DFT results

| crystal | symmetry | case | method | result |
|---|---|---|---|---|
| YWB4 (yttrium tungsten boride) | Pbam, no. 55 | - | HSEsol | net magnetization 0.00 Bohr magnetons per atom |
| NiGe2 (nickel germanide) | P4/mbm, no. 127 | - | r2SCAN meta-GGA | volume per atom 14.9 A^3/atom |
| AlTi5GeSi8 | I4_1/a, no. 88 | - | r2SCAN meta-GGA | bulk modulus K 134 GPa |
| LaIrC2 | P41 | (110) surface | r2SCAN meta-GGA | surface formation energy 1.25 J/m^2 |
| CuBTe2 | Pna2_1, no. 33 | - | the study of doping limits (r2SCAN, against HSE06's band edges) | n-type doping limit below the CBM 1.38 eV; p-type doping limit above the VBM -1.23 eV |
| PbMg4Zn14Sn3Te2O32 | C2 | - | r2SCAN meta-GGA | calculated band gap 1.73 eV |
| Ga3MgGeN5 | Cmc2_1, no. 36 | - | a fit to the RPA's screening (on r2SCAN's bands) | inverse screening length 1.39 Å⁻¹ |
| Cs4Li4Cu2Ga2Se5S3 | C2 | - | DD-RSH-CAM with spin-orbit coupling | calculated energy by which the lowest direct gap exceeds the band gap with the DD-RSH-CAM functional 0.00 eV |
| Lu2Ni2I (lutetium nickel iodide) | P6_3/mmc, no. 194 | - | r2SCAN meta-GGA | D_calc 8.90 g/cm3; ΔE vs. competing phases 82 meV per atom; atomization energy per atom 4.51 eV per atom; DOS at EF 0.74 per eV per atom |
| HgCd3In8Se16 (mercury cadmium indium selenide) | P-42m, no. 111 | - | r2SCAN+rVV10 | D_calc 5.64 g/cm3; ΔE vs. competing phases 4 meV per atom; atomization energy per atom 3.14 eV per atom |
| Ca2Al6O11 (calcium aluminum oxide) | C2/m, no. 12 | - | r2SCAN meta-GGA | volume per atom 9.9 A^3/atom |
| vacancy-ordered double perovskite ZrRb2Cl6 | - | - | evGW0 from r2SCAN | evGW0 direct band gap 6.88 eV |
| V3Re4N5 (vanadium rhenium nitride) | P-6m2, no. 187 | - | r2SCAN meta-GGA | ΔE vs. competing phases 134 meV per atom; atomization energy per atom 6.28 eV per atom; DOS at EF 0.23 per eV per atom |
| V2Mo2O11 (vanadium molybdenum oxide) | P-1, no. 2 | - | r2SCAN+rVV10 | net magnetization 0.00 Bohr magnetons per atom |
| Sc2Mg3Si3 (scandium magnesium silicide) | P6_3/mcm, no. 193 | - | r2SCAN meta-GGA | ΔHf -0.42 eV per atom |
| Y-Zr-Ti-Pt compound Y3ZrTiPt3 | P-31m, no. 162 | - | r2SCAN meta-GGA | D_calc 9.59 g/cm3; ΔE vs. competing phases 57 meV per atom; atomization energy per atom 5.97 eV per atom; DOS at EF 1.03 per eV per atom |
| RhPdP (rhodium palladium phosphide) | Pnma, no. 62 | (100) slab | r2SCAN meta-GGA | surface formation energy 1.51 J/m^2 |
| Y-Ga-Sn compound Y2GaSn | P2_1/m, no. 11 | - | r2SCAN meta-GGA | net magnetization 0.00 Bohr magnetons per atom |
| VW2B4 | Immm | (015) surface | r2SCAN meta-GGA | vacuum work function 4.73 eV |
| CuCdScS3 (copper cadmium scandium sulfide) | R3m, no. 160 | - | r2SCAN meta-GGA | volume per atom 20.4 A^3/atom |
| chalcopyrite ZnSiP2 (110) | I-42d, no. 122 | - | r2SCAN+rVV10 | ionization energy 5.80 eV |
| Ca17PbO18 (calcium lead oxide) | P4/mmm, no. 123 | - | HSE06 hybrid DFT | volume per atom 14.1 A^3/atom |
| NaCaTa2N4 | R-3m | (01-15) surface | DFT (PBEsol) | surface formation energy 1.19 J/m^2 |
| Na3YBr6 | P21/c | (100) surface | r2SCAN meta-GGA | surface formation energy 0.20 J/m^2 |